Simulation summary

orthorhombic Zr₃NiPt₂Ga₂Al [Amm2, orthorhombic] by DFT-r2SCAN => zirconium 4d density of states at the Fermi energy per eV per zirconium atom 0.32, nickel 3d density of states at the Fermi energy per eV per nickel atom 0.16, platinum 5d density of states at the Fermi energy per eV per platinum atom 0.12, gallium 4s density of states at the Fermi energy per eV per gallium atom 0.014, gallium 4p density of states at the Fermi energy per eV per gallium atom 0.11, aluminum 3p density of states at the Fermi energy per eV per aluminum atom 0.10
rhombohedral Sc₃Cu₂Al₇ [R-3m, rhombohedral] by DFT-r2SCAN => principal component of the electric field gradient at the copper site -0.55 ×10²¹ V/m², EFG asymmetry parameter η at the Cu site 0.00, magnitude of CQ(Cu) 2.94 MHz, highest Cu NQR frequency 1.47 MHz